DFT results

Task: estimate the MACE-MPA-0 (machine-learned potential) result for the (010) facet of Mg2Zn3S4Se (space group Cm) (5.9 Å film).
Answer: surface energy γ 0.5 J m-2

Task: estimate the PBEsol+DMFT result for the (110) surface of CoNiCuAl (space group F-43m) (6.0 Å film).
Answer: highest long-lived on-site d-electron moment in the paramagnetic (PM) phase 0.750 μ_B, maximum equal-time d-shell moment 1.499 μ_B and quasiparticle mass enhancement factor m*/mb 2.082

Q: What does PBEsol give for a neutral Cu interstitial defect (Cu_i) in BaMnS2O8 (space group R-3) (36-atom cell, from the pure elements)?
A: The energy of formation is 4.3 eV.

Task: estimate the HSE06 result for the (10-10) surface of Sc3RhIn3Sn2 (space group P-62m) (12.7 Å film).
Answer: N(E) within ~0.2 eV of EF 0.358 states/eV per atom

Task: estimate the r2SCAN result for the (11-20) facet of SrPdTe (space group P-6m2) (6.9 Å film).
Answer: mean nearest-neighbour distance 2.820 angstrom, slab thickness between the outermost nuclei 5.025 angstrom and minimum interatomic distance 2.560 angstrom

Q: What does MACE-MPA-0+D3(BJ) (machine-learned potential) give for an ultrathin sheet of scandium triiodide (ScI3) (space group R-3) (1 layer)?
A: The heat of formation is -1.5 eV atom⁻¹.

Task: estimate the PBEsol result for the (100) facet of Co2PtNi3Al6 (space group P2/m) (12.2 Å film).
Answer: theoretical electronic band gap 0.0 eV

Task: estimate the r2SCAN result for Na4LiI5 (space group Immm).
Answer: lattice parameter a 4.492 angstrom, cell length b 6.402 angstrom and c lattice constant 22.58 angstrom

Q: What does WC give for NaLi2TeF (space group P4/mmm)?
A: The VRH shear modulus G is 29.32 GPa, the isotropic Young's modulus in the Voigt–Reuss–Hill (VRH) scheme is 71.61 GPa, the mixing energy relative to Na3TeF and Li3TeF in the Pm-3m structure is 44.93 meV per atom, the ν (Hill average) is 0.221, the polycrystalline longitudinal sound velocity is 4.764 km/s and the polycrystalline shear wave velocity is 2.850 km/s.

Q: What does PBEsol give for Pt3In2 (space group P63/mmc) (remark: doubtful)?
A: The N(E) within ~0.4 eV of EF is 0.216 states/eV per atom.

Q: What does rVV10 give for a Sb atom occupying a Te lattice site (Sb_Te) in Mg2TeCl2 (space group R-3m) (14.3% Sb) (remark: doubtful: the moment doesn't fit the electron count, so bands are partly filled on this k-mesh)?
A: The total spin moment per cell is 0.556 μ_B and the maximum atom-resolved spin moment is 0.123 μ_B.

Q: What does HSE06 give for the (100) facet of Be2SnSiP4 (space group I-4) (5.2 Å film)?
A: The electron affinity χ is 4.4 eV.